DFT results

Ba3SrO4 (Pm-3m) was studied in DFT (PBE), where its directionally averaged hole effective mass (harmonic mean) equals 0.979 m_0 and its highest Gamma-point phonon wavenumber of the calculated cell equals 230.6 cm-1.
Within DFT (LDA), HfS6Sr2Zr (I4/m) (remark: doubtful) is found to have a directionally averaged hole effective mass (harmonic mean) of 0.278 m_0.
Within DFT (LDA), a 2D sheet of Ga4SSe3 (Cm) (4 monolayers) is found to have a directionally averaged hole effective mass (harmonic mean) of 3.002 m_0.
MoSTe (R3m) was studied in PBE+D3(BJ), where its directionally averaged hole effective mass (harmonic mean) equals 0.853 m_0.
AlInN5Sc3 (Imm2) was studied in DFT (LDA), where its directionally averaged hole effective mass (harmonic mean) equals 0.463 m_0.
Within DFT (PBE), In3O6Sc (R3) (remark: doubtful) is found to have a directionally averaged hole effective mass (harmonic mean) of 2.012 m_0.
Within PBE+D3(BJ), a sheet of TiSn2S6 (C2/m) (2 layers) is found to have a directionally averaged hole effective mass (harmonic mean) of 0.340 m_0.
Al2AsP (R3m) was studied in revPBE, where its directionally averaged hole effective mass (harmonic mean) equals 0.291 m_0.